Computed values

Task: estimate the transition-state theory on rev-vdW-DF2//r2SCAN+rVV10 result for the reaction O-GeH3* + O3 → O-GeH2(OOOH)* (oxidant's insertion; following O-H* + Ge2H6 → O-GeH3* + GeH4; the grafted Ge is bonded to one O of the surface; GeH3 = germyl) on OH-terminated α-cristobalite SiO2(101), 4.9 single SiOH/nm² (slab model with a 1.63 nm² lateral cell) (remark: not checked against measurements; one determinant describes ozone poorly).
Answer: common logarithm of the rate constant in s⁻¹ for the adsorbed reactant to cross the barrier at 300 °C 10.7 and common logarithm of the rate constant in s⁻¹ for the adsorbed reactant to cross the barrier at 400 °C 10.8

Task: estimate the transition-state theory on RPBE//r2SCAN+rVV10 result for the reaction In(CH3)2* → InCH3* + CH3* (decomposition of an adsorbed fragment; the group's CH3 moves to a surface Si atom that is three or more bonds from its site, and its In atom bonds to a surface Si atom that is two bonds from its site) at the two atoms of one dimer (Si-In(CH3)2 and Si-CH3) on Si0.5Ge0.5(001)-(2×1) at the Si in-plane lattice parameter (ε = −2.0%), otherwise clean (slab model with a 2.36 nm² lateral cell) (remark: r2SCAN+rVV10 missed its lab check on barriers; a state with two lone dangling bonds may have a lower, spin-polarized form; one random arrangement of the alloy).
Answer: common logarithm of the rate constant in s⁻¹ for going from the path's initial state over the barrier at 400 °C 10.9, common logarithm of the rate constant in s⁻¹ for going from the path's initial state over the barrier at 600 °C 11.2, common logarithm of the rate constant in s⁻¹ for going from the path's initial state over the barrier at 800 °C 11.5 and common logarithm of the rate constant in s⁻¹ for going from the path's initial state over the barrier at 1000 °C 11.6

Task: estimate the transition-state theory on rev-vdW-DF2//r2SCAN+rVV10 result for the reaction O-ZnEt* + H2O → O-Zn(OH)* + C2H6 (co-reactant's ligand exchange; following O-H* + ZnEt2 → O-ZnEt* + C2H6; the grafted Zn is bonded to one O and two OH of the surface) on hydroxylated α-Al2O3(0001) slab carrying 15.3 bridging OH groups per square nanometre (simulation box cross-sectional area: 1.37 nm2) (remark: r2SCAN+rVV10 missed its lab check on barriers; the reference surface relaxed to a lower form).
Answer: lg(k/s⁻¹) for passage over the barrier from the adsorbed state at 300 °C 1.3 and lg(k/s⁻¹) for passage over the barrier from the adsorbed state at 400 °C 3.0

Q: What does transition-state theory on HSE06-D3(BJ)//r2SCAN+rVV10 give for the etch step (*Si)2(*SiH)SiH + HCl(g) → (*Si)2SiHCl + *SiH2 (HCl breaking the Si-Si dimer bond; biaxially strained by +2%) on H-Si(100) surface (2×1, 1 H on each dimer atom) (simulation box with 1.23 nm² in-plane area) (remark: r2SCAN+rVV10 missed its lab check on barriers)?
A: The log10 of the rate constant in s⁻¹ for passage from the adsorbed state through the TS at 25 °C is -12.6 and the log10 of the rate constant in s⁻¹ for passage from the adsorbed state through the TS at 250 °C is -2.1.

Task: estimate the transition-state theory on RPBE//r2SCAN+rVV10 result for the reaction CH3* + H* → CH4(g) (recombinative desorption) at an adatom and the nearest rest atom (Ge-CH3 and Ge-H) on otherwise clean Ge(111)-2×2 with adatoms (1.66 nm² cell) (remark: r2SCAN+rVV10 missed its lab check on barriers).
Answer: common logarithm of the reaction rate constant over the barrier (s⁻¹) at T = 300 °C -5.7, common logarithm of the reaction rate constant over the barrier (s⁻¹) at T = 400 °C -2.9 and common logarithm of the reaction rate constant over the barrier (s⁻¹) at T = 500 °C -0.8

Q: What does transition-state theory on rev-vdW-DF2//r2SCAN+rVV10 give for the reaction WF5* → WF4* + F* (further dissociation; following WF6 → WF5* + F*; the grafted W is bonded to three N of the surface) on uncovered β-Si3N4(0001) (slab model with a 1.50 nm² lateral cell) (remark: not checked against measurements; the starting surface has a lower form)?
A: The common logarithm of the reaction rate constant over the barrier (s⁻¹) at T = 100 °C is 4.1, the common logarithm of the reaction rate constant over the barrier (s⁻¹) at T = 200 °C is 6.0, the common logarithm of the reaction rate constant over the barrier (s⁻¹) at T = 300 °C is 7.1 and the common logarithm of the reaction rate constant over the barrier (s⁻¹) at T = 400 °C is 8.0.